Task: estimate the PBEsol result for Ge_Te in sphalerite zinc telluride (in the q = -2 charge state).
Answer: interatomic separation r(Ge-Zn) for the 4 Zn atoms closest to Ge 2.36 Å and k_stretch(Ge–Zn) for the 4 nearest Zn atoms 7.2 eV/Å²